Computed values

With GGA-PBEsol, we obtain for Ba2Se3 (I41md) a softest optical mode frequency at q = 0 (negative if unstable) of 28.91 cm⁻¹.
Calculations on Au2NbZr5 (P-4m2, tetragonal) with BEEF-vdW yield a V/N of 20.7 Å³ per atom.
With GGA-PBEsol, we obtain for RuV2 (I4/mmm, tetragonal) an elastic constant C13 of 159.5 GPa, an elastic constant C33 of 447.5 GPa, an elastic constant C44 of 107.8 GPa, a Poisson's ratio (Voigt–Reuss–Hill average) of 0.304, a longitudinal sound velocity v_l (polycrystalline) of 6.889 km s⁻¹ and a polycrystalline shear wave velocity of 3.654 km s⁻¹.
With HSE06 hybrid DFT, we obtain for Ti2Ge5C7 (R3m, rhombohedral) (-2.4% biaxial strain in the (0001) plane) a theoretical minimum direct band gap of 2.101 eV.
With rVV10, we obtain for cuprous fluoride (CuF) (I4/mmm, tetragonal) a theoretical VBM–CBM gap of 0.00 eV.
With MACE-MPA-0 (machine-learned potential), we obtain for Sr2MgAl3 (Cm) a VRH shear modulus G of 22.19 GPa, a Hill-averaged Young's modulus of 55.73 GPa, a highest Gamma-point phonon wavenumber of the calculated cell of 251.4 cm⁻¹, a Poisson's ratio (Voigt–Reuss–Hill average) of 0.256, a longitudinal sound velocity v_l (polycrystalline) of 4.816 km s⁻¹ and a polycrystalline shear wave velocity of 2.759 km s⁻¹.
Calculations on GaInCaTe2S2 (P1, triclinic) with GGA-PBEsol yield a Debye temperature from elastic constants of 182.4 K.
Calculations on ordered MgTe0.25Se0.75 (Pm-3m, cubic) (+2% biaxial strain in the (111) plane) with HSE06 hybrid DFT yield a softest optical mode frequency at q = 0 (negative if unstable) of 53.09 cm⁻¹.